Benchmark for Al(OH)3 (P-1)

Density. Calculations give 2.54 g/cm³ with r2SCAN+D4. In the lab it is 2.42 g/cm³ (nordstrandite).